DFT results

Within r²SCAN on HSE06 geometries, a W-on-Hf substitution neighboring an O-site vacancy in monoclinic hafnium oxide (No. 14) (charge 0, spin 1, on the O site with 4 Hf at a mean 2.20 Å, about C1 symmetry, nucleus: W with 6 O at 2.06 to 2.19 Å, part of the defect and with the most spin) is found to have an atomic spin population (Voronoi partitioning) of 1.552 electrons.

A B-on-Si substitution neighboring a Cl-on-C substitution in 4H-silicon carbide (4H polytype, charge +1, spin 1/2, on the hexagonal site of C and the quasi-cubic site of Si, about C1 symmetry, nucleus: Cl with 3 Si at 2.20 to 2.48 Å and 1 B at 2.36 Å, part of the defect, 2.48 Å from the atom with the most spin) was studied in DD-PBE0 on HSE06 geometries, where its atomic spin population (Voronoi partitioning) equals 0.020 electrons.